[r2SCAN meta-GGA] Sn2CuIrHf2 [No. 115], temperature: 300: r2SCAN BTE lattice thermal conductivity along c at 300 K = 9.54 W/(m K)